Simulation summary

monoclinic Mo2Nb2O11 (P21/c, #14), sodium interstitial defect (Na_i); r2SCAN meta-GGA (remark: may include the filling of a band); E_bind (single Na interstitial): 2.48 eV; insertion voltage V_ins (one Na atom added): 2.48 V
tetragonal Ga2Na2O12Si3Th (I41/acd, #142), interstitial sodium (Na_i); r2SCAN meta-GGA; E_bind (single Na interstitial): -2.95 eV; insertion voltage V_ins (one Na atom added): -2.95 V; ΔV on adding one Na atom: 17.7 Å³; Na-induced change in net cell magnetic moment (one atom added): 0.89 Bohr magnetons; Na intercalation onset voltage: -2.95 V
monoclinic sodium disilicate (Na2Si2O5) (P21/c, #14), interstitial sodium (Na_i); r2SCAN meta-GGA; E_bind (single Na interstitial): -1.49 eV; insertion voltage V_ins (one Na atom added): -1.49 V; ΔV on adding one Na atom: 19.3 Å³; Na-induced change in net cell magnetic moment (one atom added): 0.00 Bohr magnetons; Na intercalation onset voltage: -1.49 V
trigonal Ba3Mg4Na8O32P8Sr (P-3, #147), interstitial sodium (Na_i); r2SCAN meta-GGA; E_bind (single Na interstitial): -3.67 eV; insertion voltage V_ins (one Na atom added): -3.67 V; ΔV on adding one Na atom: 39.3 Å³; Na-induced change in net cell magnetic moment (one atom added): 0.94 Bohr magnetons; Na intercalation onset voltage: -3.67 V